DFT results

| Formula | Symmetry | Theory | Result |
|---|---|---|---|
| CaHSI | No. 46 | r²SCAN+rVV10 | density ρ 2.99 g/cc; ΔE vs. competing phases 31 meV atom⁻¹; E_coh 3.62 eV atom⁻¹ |
| Ti2NbO2N3 | Cmcm | DFT (r2SCAN) | total magnetic moment per atom 0.00 μB/atom |